Calculated properties

With SevenNet-0 (machine-learned potential), we obtain for a Ca-on-Mg substitution (CaMg) in Mg₂SrH₆ in P-31m (site fraction 1/6) a substitution energy E_sub of -0.52 eV.

Calculations on a H-on-O substitution (HO) (6-fold site) in SnCa₆O₈ in Fm-3m (site fraction 1/16) with LDA (remark: doubtful: it includes the strain energy of another functional's geometry) yield a substitution energy E_sub of 6.71 eV.